formula	symmetry	case	theory	valence band maximum below the vacuum level [eV]
monoclinic BiSb3Te6	No. 6	isolated sheet, 2 monolayers	r2SCAN+D4	4.79